compound	case	method	remark	result
dissociation of adsorbed NH3 to adsorbed NH2 and H on Ru(0001) with 2.5 preadsorbed acetylacetonate ligands per nm²	1.59 nm² cell, acac: acetylacetonate	harmonic transition-state theory on rev-vdW-DF2	this method missed its lab check on clean surfaces' barriers; the barrier may be too high, as the path starts above the reactants' lowest state	log₁₀ of the forward rate constant kf (s⁻¹) at 200 °C -4.2; log₁₀ of the forward rate constant kf (s⁻¹) at 300 °C -1.1; log₁₀ of the forward rate constant kf (s⁻¹) at 400 °C 1.2; base-10 logarithm of the per-site reverse rate constant in s⁻¹ at 300 °C and unit coverages -1.0; log10 of the unblocked reaction probability per gas-surface encounter at 300 °C (no blocking by the layer) -5.4
reaction RhO(Cp)* → Rh(Cp)* + O* on Rh(211)	-	harmonic transition-state theory on optB88-vdW//rev-vdW-DF2	the same calculation in rev-vdW-DF2 missed its lab check on barriers; a bond is so stretched that an adsorbate may be little more than its pieces; the barrier may be far too high, as the path may not begin at the reactant's lowest pose	log₁₀ of the forward rate constant kf (s⁻¹) at 200 °C 7.7; log₁₀ of the forward rate constant kf (s⁻¹) at 300 °C 8.7; log₁₀ of the forward rate constant kf (s⁻¹) at 400 °C 9.4
Al(CH3)3Br* fragmentation step giving Al(CH3)2Br* + CH3* on an Mo(321) slab	-	harmonic transition-state theory on rev-vdW-DF2	this method missed its lab check on barriers; the saddle is mainly another motion than the bond's breaking	log₁₀ of the forward rate constant kf (s⁻¹) at 200 °C 10.6; log₁₀ of the forward rate constant kf (s⁻¹) at 300 °C 10.9; log₁₀ of the forward rate constant kf (s⁻¹) at 400 °C 11.1; base-10 logarithm of the per-site reverse rate constant in s⁻¹ at 300 °C and unit coverages -2.1
reaction Al(C2H5)(Cp)* → Al(C2H5)* + (Cp)* on Al-terminated γ-TiAl(110)	-	harmonic transition-state theory on r2SCAN+rVV10//rev-vdW-DF2	the same calculation in rev-vdW-DF2 missed its lab check on barriers; no saddle was found on the path; the slab's lower magnetic state isn't used	log₁₀ of the forward rate constant kf (s⁻¹) at 200 °C 11.7; log₁₀ of the forward rate constant kf (s⁻¹) at 300 °C 12.1; log₁₀ of the forward rate constant kf (s⁻¹) at 400 °C 12.4; base-10 logarithm of the per-site reverse rate constant in s⁻¹ at 300 °C and unit coverages 9.5
reaction Ni(acac)2* → Ni(CH3C(O)CC(CH3)O)(acac)* + H* on Al/Ni-terminated NiAl(110)	acac: acetylacetonate	harmonic transition-state theory on optB88-vdW//rev-vdW-DF2	the same calculation in rev-vdW-DF2 missed its lab check on barriers; a much lower path may exist	log₁₀ of the forward rate constant kf (s⁻¹) at 200 °C -8.2; log₁₀ of the forward rate constant kf (s⁻¹) at 300 °C -4.9; log₁₀ of the forward rate constant kf (s⁻¹) at 400 °C -2.5; base-10 logarithm of the per-site reverse rate constant in s⁻¹ at 300 °C and unit coverages -11.4; common logarithm of the reaction probability per molecule striking the surface from the gas at 300 °C -4.9
surface step CCHCHCHCHC* + O* → CCHCHCHCC* + OH* on the (111) face of iridium	-	harmonic transition-state theory on RPBE//rev-vdW-DF2	-	log10 of the forward rate constant in site⁻¹ s⁻¹ at 200 °C and unit coverages -2.5; log10 of the forward rate constant in site⁻¹ s⁻¹ at 300 °C and unit coverages 0.4; log10 of the forward rate constant in site⁻¹ s⁻¹ at 400 °C and unit coverages 2.4; base-10 logarithm of the per-site reverse rate constant in s⁻¹ at 300 °C and unit coverages 2.0
reaction SiBr* + H* → HBr* + Si* on Si-terminated C49-TiSi2(021) (axes a < c < b)	-	harmonic transition-state theory on optB88-vdW//rev-vdW-DF2	the same calculation in rev-vdW-DF2 missed its lab check on barriers	log10 of the forward rate constant in site⁻¹ s⁻¹ at 200 °C and unit coverages -2.4; log10 of the forward rate constant in site⁻¹ s⁻¹ at 300 °C and unit coverages 0.3; log10 of the forward rate constant in site⁻¹ s⁻¹ at 400 °C and unit coverages 2.2; base-10 logarithm of the per-site reverse rate constant in s⁻¹ at 300 °C and unit coverages 11.6
Ta(NH2)F* → TaF* + NH2* on the N-terminated ε-TaN(10-11) surface	-	harmonic transition-state theory on RPBE//rev-vdW-DF2	-	log₁₀ of the forward rate constant kf (s⁻¹) at 200 °C 6.1; log₁₀ of the forward rate constant kf (s⁻¹) at 300 °C 7.3; log₁₀ of the forward rate constant kf (s⁻¹) at 400 °C 8.1; base-10 logarithm of the per-site reverse rate constant in s⁻¹ at 300 °C and unit coverages 6.8
the reaction CH2CH* → CH2C* + H* on Co/Si-terminated CoSi2(110)	-	harmonic transition-state theory on RPBE//rev-vdW-DF2	-	log₁₀ of the forward rate constant kf (s⁻¹) at 200 °C 1.4; log₁₀ of the forward rate constant kf (s⁻¹) at 300 °C 3.6; log₁₀ of the forward rate constant kf (s⁻¹) at 400 °C 5.2; base-10 logarithm of the per-site reverse rate constant in s⁻¹ at 300 °C and unit coverages 9.4
MoSi2(112) surface reaction SiH3Cl* → SiH2Cl* + H* (tetragonal structure, Si-terminated slab, 16.9 at./nm² of preadsorbed Si)	1.24 nm² surface supercell	harmonic transition-state theory on optB88-vdW//rev-vdW-DF2	the same calculation in rev-vdW-DF2 missed its lab check on clean surfaces' barriers; the surface itself rearranges; the layer rearranges into a lower form than its reference; the layer has a lower arrangement that the search missed; counts from the reactant's rearranged layer	log₁₀ of the forward rate constant kf (s⁻¹) at 200 °C 8.7; log₁₀ of the forward rate constant kf (s⁻¹) at 300 °C 9.3; log₁₀ of the forward rate constant kf (s⁻¹) at 400 °C 9.6; base-10 logarithm of the per-site reverse rate constant in s⁻¹ at 300 °C and unit coverages -1.2
loss of the acac ligand from Al(acac)Cl2* yielding AlCl2* + acac* on the Al/Ir termination of IrAl(110)	acac: acetylacetonate	harmonic transition-state theory on RPBE//rev-vdW-DF2	the reactant is unbound in this method, so this means little	log₁₀ of the forward rate constant kf (s⁻¹) at 200 °C 10.5; log₁₀ of the forward rate constant kf (s⁻¹) at 300 °C 11.3; log₁₀ of the forward rate constant kf (s⁻¹) at 400 °C 11.9
reaction Ti(N(CH3)2)2(NH)* → Ti(N(CH3)2)2N* + H* on N/Ti-terminated TiN(100)	-	harmonic transition-state theory on rev-vdW-DF2	this method missed its lab check on barriers	log₁₀ of the forward rate constant kf (s⁻¹) at 200 °C 0.9; log₁₀ of the forward rate constant kf (s⁻¹) at 300 °C 2.8; log₁₀ of the forward rate constant kf (s⁻¹) at 400 °C 4.2; base-10 logarithm of the per-site reverse rate constant in s⁻¹ at 300 °C and unit coverages 8.1
CH2OH* fragmentation step giving CH2* + OH* on an Co(0001) slab	-	harmonic transition-state theory on rev-vdW-DF2	this method missed its lab check on barriers	log₁₀ of the forward rate constant kf (s⁻¹) at 200 °C 8.3; log₁₀ of the forward rate constant kf (s⁻¹) at 300 °C 9.2; log₁₀ of the forward rate constant kf (s⁻¹) at 400 °C 9.8; base-10 logarithm of the per-site reverse rate constant in s⁻¹ at 300 °C and unit coverages 0.5
H* + TaHCl4* → H2* + TaCl4* on Al-terminated Al3Ta(110)	-	harmonic transition-state theory on r2SCAN+rVV10//rev-vdW-DF2	the same calculation in rev-vdW-DF2 missed its lab check on barriers; a lower minimum lies just before the saddle	log10 of the forward rate constant in site⁻¹ s⁻¹ at 200 °C and unit coverages 2.4; log10 of the forward rate constant in site⁻¹ s⁻¹ at 300 °C and unit coverages 4.4; log10 of the forward rate constant in site⁻¹ s⁻¹ at 400 °C and unit coverages 5.8
the reaction SiBr2CH3* → CH3* + SiBr2* on Si-terminated TaSi2(10-12)	-	harmonic transition-state theory on optB88-vdW//rev-vdW-DF2	the same calculation in rev-vdW-DF2 missed its lab check on barriers	log₁₀ of the forward rate constant kf (s⁻¹) at 200 °C 2.7; log₁₀ of the forward rate constant kf (s⁻¹) at 300 °C 4.4; log₁₀ of the forward rate constant kf (s⁻¹) at 400 °C 5.6; base-10 logarithm of the per-site reverse rate constant in s⁻¹ at 300 °C and unit coverages 6.0